Formula & Case & Functional & Remark & Lower bound on the base-10 logarithm of the uptake rate on Mo(110) relative to SiO$_2$ at 150 °C & Maximum log10 ratio of uptake rates, Mo(110) over SiO$_2$, at 150 °C (upper bound) \\
\hline
bare Mo(110) surface relative to amorphous SiO$_2$ with 4.1 OH nm⁻² & initial uptake of (ethylcyclopentadienyl)(pyrrolyl)ruthenium with no inhibitor, P$_{prec}$ = 10 Pa & transition-state theory on r²SCAN+rVV10 (no better than guessing on published processes) & this method missed its lab check on sticking probabilities; first steps on ideal surfaces, not a film's selectivity; one patch of a glass that a learned potential made; the limits are for a further step that takes 1 s or no time; the slab has a lower form; this approach missed its lab check on selectivity; uptake on Mo(110) may be too high; uptake on SiO2 is rough & 0.0 & 7.1 \\